## added chlorine atom in amorphous Al$_{60}$Ti$_{40}$, avg. over cells, w/o ZPE
r2SCAN results
remark: not checked against measurements; the chain of hops may not join up in DFT; for H in metallic glasses such barriers are mostly above the measured ones; a learned potential made the glass
activation energy of permeability (per atom, from Cl$_2$ gas): 1.40 eV

## added sulfur atom in amorphous WN, in a single cell, at the maximum saddle of the easiest endless path, nearby N 2.17, W 2.25, W 2.26, W 2.58, W 2.64, W 2.84 Å, excluding zero-point vibrations
RPBE on rescaled r2SCAN geometries results
remark: not checked against measurements; an unconverged hop may be higher; for H in metallic glasses such barriers are mostly above the measured ones; a learned potential made the glass
E$_a$ per atom for permeation from triplet S$_2$(g): 3.39 eV

## added carbon atom in amorphous W$_{36}$Si$_{14}$N$_{50}$, one amorphous cell, bottleneck saddle of the minimum-barrier percolation path, N 1.96 Å, W 1.97 Å, W 2.09 Å, W 2.13 Å nearby, zero-point energy excluded
RPBE on rescaled r2SCAN geometries results
remark: not checked against measurements; a cell of the glass isn't fully settled; the settled glass's own saddles weren't calculated, which makes the barrier unsure; for H in metallic glasses such barriers are mostly above the measured ones; a learned potential made the glass
activation energy of permeation per atom, from diamond: 3.41 eV

## added helium atom in amorphous TiN, in one cell, at the highest saddle of the easiest endless path, with nearby atoms N 1.96, N 2.01, N 2.13, Ti 2.14, Ti 2.16, Ti 2.17 Å away, without zero-point energy
PBEsol on rescaled r2SCAN geometries results
remark: not checked against measurements; for H in metallic glasses such barriers are mostly above the measured ones; a learned potential made the glass
E$_a$,perm per atom (He gas reference): 2.67 eV
activation energy for diffusion: 2.09 eV

## added fluorine atom in amorphous W$_{36}$Si$_{14}$N$_{50}$, in one cell, at the highest saddle of the easiest endless path, with nearby atoms W 2.11, N 2.20, N 2.25, W 2.29, N 2.30, W 2.48 Å away, without zero-point energy
r2SCAN results
remark: not checked against measurements; an unconverged hop may be higher; for H in metallic glasses such barriers are mostly above the measured ones; a learned potential made the glass
activation energy of permeability (per atom, from F$_2$ gas): -0.53 eV

## an extra H atom in amorphous TaC, in one cell, at the highest saddle of the easiest endless path, with nearby atoms C 1.76, Ta 1.83, Ta 1.92 Å away, without zero-point energy
PBEsol on rescaled r2SCAN geometries results
remark: not checked against measurements; for H in metallic glasses such barriers are mostly above the measured ones; a learned potential made the glass
activation energy of permeability (per atom, from H$_2$ gas): 0.79 eV
activation energy for diffusion: 1.26 eV

## added oxygen atom in amorphous ZrB$_2$, one amorphous cell, bottleneck saddle of the minimum-barrier percolation path, B 1.42 Å, Zr 2.08 Å, Zr 2.09 Å, Zr 2.65 Å nearby, zero-point energy excluded
RPBE on rescaled r2SCAN geometries results
remark: not checked against measurements; a cell of the glass isn't fully settled; the settled glass's own saddles weren't calculated, which makes the barrier unsure; for H in metallic glasses such barriers are mostly above the measured ones; a learned potential made the glass
E$_a$ per atom for permeation from triplet O$_2$(g): -0.56 eV
activation energy for diffusion: 2.71 eV

## added chlorine atom in amorphous W$_2$N, in one cell, at the highest saddle of the easiest endless path, with nearby atoms W 2.40, W 2.47, W 2.49, N 2.57, W 2.57, N 2.62, N 2.66, W 2.71, W 2.95 Å away, without zero-point energy
RPBE on rescaled r2SCAN geometries results
remark: not checked against measurements; the glass itself settled at a saddle, which makes this unsure; for H in metallic glasses such barriers are mostly above the measured ones; a learned potential made the glass
activation energy of permeability (per atom, from Cl$_2$ gas): 4.04 eV

## added fluorine atom in amorphous W$_2$C, avg. over cells, w/o ZPE
r2SCAN results
remark: not checked against measurements; the search's rougher settings may have chosen the wrong site or path; the chain of hops may not join up in DFT; an unconverged hop may be higher; for H in metallic glasses such barriers are mostly above the measured ones; a learned potential made the glass
activation energy of permeability (per atom, from F$_2$ gas): 0.72 eV

## added boron atom in amorphous Ti$_{35}$Si$_{22}$N$_{43}$, one amorphous cell, bottleneck saddle of the minimum-barrier percolation path, N 1.44 Å, Ti 2.14 Å, Ti 2.23 Å, Ti 2.30 Å nearby, zero-point energy excluded
r2SCAN results
remark: not checked against measurements; an unconverged hop may be higher; for H in metallic glasses such barriers are mostly above the measured ones; a learned potential made the glass
activation energy of permeation per atom, relative to α-rhombohedral B: 1.50 eV
activation energy for diffusion: 2.18 eV

## an extra He atom in amorphous TaN, in one cell, at the highest saddle of the easiest endless path, with nearby atoms Ta 1.81, Ta 2.00, N 2.08 Å away, without zero-point energy
r2SCAN results
remark: not checked against measurements; for H in metallic glasses such barriers are mostly above the measured ones; a learned potential made the glass
E$_a$,perm per atom (He gas reference): 3.62 eV
activation energy for diffusion: 2.73 eV

## added sulfur atom in amorphous TaN, avg. over cells, w/o ZPE
RPBE on rescaled r2SCAN geometries results
remark: not checked against measurements; the glass itself settled at a saddle, which makes this unsure; one hop may have a higher saddle; leaves out a cell with no converged saddle; for H in metallic glasses such barriers are mostly above the measured ones; a learned potential made the glass
E$_a$ per atom for permeation from triplet S$_2$(g): 3.10 eV

## added bromine atom in amorphous Ta$_2$N, in one cell, at the highest saddle of the easiest endless path, with nearby atoms Ta 2.53, Ta 2.59, Ta 2.61, Ta 2.64, Ta 2.72, Ta 2.78, Ta 2.84 Å away, without zero-point energy
r2SCAN results
remark: not checked against measurements; a cell of the glass isn't fully settled; the settled glass's own saddles weren't calculated, which makes the barrier unsure; for H in metallic glasses such barriers are mostly above the measured ones; a learned potential made the glass
activation energy of permeability (per atom, from Br$_2$ gas): 3.82 eV

## added argon atom in amorphous TaN, avg. over cells, w/o ZPE
RPBE on rescaled r2SCAN geometries results
remark: not checked against measurements; a saddle's energy may be too low, if the glass itself settled; leaves out a cell with no converged saddle; for H in metallic glasses such barriers are mostly above the measured ones; a learned potential made the glass
E$_a$,perm per atom (Ar gas reference): 8.86 eV
activation energy for diffusion: 5.04 eV

## added hydrogen atom in amorphous Ru$_{37}$Ta$_{37}$N$_{26}$, one supercell, rate-limiting saddle of the lowest-barrier percolating path, Ru at 1.67 Å and Ta at 1.78 and 1.81 Å nearby, without ZPE
RPBE on rescaled r2SCAN geometries results
remark: not checked against measurements; for H in metallic glasses such barriers are mostly above the measured ones; a learned potential made the glass
activation energy of permeability (per atom, from H$_2$ gas): 0.53 eV
activation energy for diffusion: 0.54 eV

## added sulfur atom in amorphous Ta$_2$N, in one cell, at the highest saddle of the easiest endless path, with nearby atoms Ta 2.35, Ta 2.40, Ta 2.41, Ta 2.44, Ta 2.60, N 2.68, Ta 2.68 Å away, without zero-point energy
r2SCAN results
remark: not checked against measurements; an unconverged hop may be higher; for H in metallic glasses such barriers are mostly above the measured ones; a learned potential made the glass
E$_a$ per atom for permeation from triplet S$_2$(g): 0.99 eV

## an extra Ar atom in amorphous Ta2N, mean over cells, without zero-point energy
PBEsol on rescaled r2SCAN geometries results
remark: not checked against measurements; the chain of hops may not join up in DFT; leaves out a cell with no converged saddle; for H in metallic glasses such barriers are mostly above the measured ones; a learned potential made the glass
E$_a$,perm per atom (Ar gas reference): 8.74 eV

## an extra O atom in amorphous Ti42C17N41, in one cell, at the highest saddle of the easiest endless path, with nearby atoms Ti 1.88, Ti 2.00, Ti 2.01 Å away, without zero-point energy
r2SCAN results
remark: not checked against measurements; for H in metallic glasses such barriers are mostly above the measured ones; a learned potential made the glass
E$_a$ per atom for permeation from triplet O$_2$(g): -0.57 eV
activation energy for diffusion: 3.34 eV

## added carbon atom in amorphous Ti$_{35}$Si$_{22}$N$_{43}$, one supercell, rate-limiting saddle of the lowest-barrier percolating path, Si at 1.77 Å and Ti at 1.94 and 1.98 Å nearby, without ZPE
r2SCAN results
remark: not checked against measurements; for H in metallic glasses such barriers are mostly above the measured ones; a learned potential made the glass
activation energy of permeation per atom, from diamond: 2.97 eV

## added helium atom in amorphous Ti$_{35}$Al$_{15}$N$_{50}$, avg. over cells, w/o ZPE
PBEsol on rescaled r2SCAN geometries results
remark: not checked against measurements; leaves out a cell with no converged saddle; for H in metallic glasses such barriers are mostly above the measured ones; a learned potential made the glass
E$_a$,perm per atom (He gas reference): 2.68 eV

## an extra Ar atom in amorphous Ru50Ta50, in one cell, at the highest saddle of the easiest endless path, with nearby atoms Ta 2.51, Ta 2.60, Ru 2.66, Ta 2.80, Ru 2.93, Ta 3.19 Å away, without zero-point energy
RPBE on rescaled r2SCAN geometries results
remark: not checked against measurements; for H in metallic glasses such barriers are mostly above the measured ones; a learned potential made the glass
E$_a$,perm per atom (Ar gas reference): 9.16 eV

## added carbon atom in amorphous Ta$_{50}$Si$_{20}$N$_{30}$, in one cell, at the highest saddle of the easiest endless path, with nearby atoms Si 1.89, Si 1.90, Ta 2.12, Ta 2.17, Ta 2.34 Å away, without zero-point energy
PBEsol on rescaled r2SCAN geometries results
remark: not checked against measurements; for H in metallic glasses such barriers are mostly above the measured ones; a learned potential made the glass
activation energy of permeation per atom, from diamond: 2.17 eV

## added hydrogen atom in amorphous Ru$_{80}$P$_{20}$, without zero-point correction, top of the lowest-barrier long-range migration path in one cell, ruthenium neighbors at 1.69, 1.71 and 1.75 Å
PBEsol on rescaled r2SCAN geometries results
remark: the same calculation in r2SCAN missed its lab check on diffusion barriers; for H in metallic glasses such barriers are mostly above the measured ones; a learned potential made the glass
activation energy of permeability (per atom, from H$_2$ gas): 0.56 eV
activation energy for diffusion: 0.71 eV

## added carbon atom in amorphous Ta$_{50}$C$_{25}$N$_{25}$, one amorphous cell, bottleneck saddle of the minimum-barrier percolation path, C 1.33 Å, Ta 1.96 Å, Ta 2.23 Å, Ta 2.34 Å nearby, zero-point energy excluded
r2SCAN results
remark: not checked against measurements; exchange with the host's own atoms wasn't searched, and may be easier; for H in metallic glasses such barriers are mostly above the measured ones; a learned potential made the glass
activation energy of permeation per atom, from diamond: 2.70 eV
activation energy for diffusion: 3.24 eV